Q: What does HSE06 + SOC give for Bi2GeSe4 (R3m)?
A: The intrinsic carrier concentration n_i at T = 300 K is 6.7e+18 cm^-3, the intrinsic carrier concentration n_i at T = 600 K is 3e+19 cm^-3 and the intrinsic carrier concentration n_i at T = 900 K is 6.5e+19 cm^-3.

Task: estimate the HSE result for 6H-ZnS (P6_3mc).
Answer: electronic dielectric constant 5.13, index of refraction 2.27, birefringence magnitude 0.009, R (below E_g) 0.150 and high-frequency polarizability α_∞ 5.41 Å³ per formula unit
In experiments on ZnS (phase not stated), the electronic permittivity is 5.07 (square of refractive index, labelled sodium D line). In experiments on ZnS (wurtzite, P63mc), the size of the birefringence is 0.02. In experiments on ZnS (zincblende, F-43m), the refractive index is 2.25 (at 10600 nm).

Q: What does r2SCAN+U give for Cs2MnO4 (Pnma)?
A: The Cs root mean square displacement (1D RMSD) at 298 K is 0.147 angstrom, the Mn root mean square displacement (1D RMSD) at 298 K is 0.121 angstrom and the O root mean square displacement (1D RMSD) at 298 K is 0.166 angstrom.

Q: What does r²SCAN give for BaTiGe2O7 (C2) (temp. 300 K)?
A: The lattice thermal conductivity along the a axis is 3.3 W/mK, the b-direction phonon thermal conductivity k_ph is 2.2 W/mK and the lattice thermal conductivity κ_l in the c direction is 3.9 W/mK.

Q: What does r²SCAN give for FeN2 (Pnnm)?
A: The r.m.s. amplitude of vibration of iron parallel to the a axis at 298 K is 0.048 angstrom, the b-axis RMS displacement of Fe at 298 K is 0.050 angstrom, the Fe c-axis RMS displacement at 298 K is 0.057 angstrom, the r.m.s. amplitude of vibration of nitrogen parallel to the a axis at 298 K is 0.054 angstrom, the b-axis RMS displacement of N at 298 K is 0.057 angstrom and the N c-axis RMS displacement at 298 K is 0.065 angstrom.

Q: What does r²SCAN give for SrAsO3 (P1) (remark: signs depend on the cell's orientation)?
A: The piezoelectric modulus d11 is -6.0 pC/N, the piezoelectric modulus d12 is 2.9 pC/N, the piezoelectric modulus d13 is 1.4 pC/N, the piezoelectric modulus d14 is 9.3 pC/N, the piezoelectric modulus d15 is -5.5 pC/N and the piezoelectric modulus d16 is 0.0 pC/N.

Q: What does r2SCAN+rVV10 give for K2CuVS4 (Fddd)?
A: The E_f is -1.19 eV/atom.

Q: What does r²SCAN give for Na2Pd3O4 (Immm)?
A: The gravimetric heat capacity at constant volume (298 K) is 0.423 J/g·K.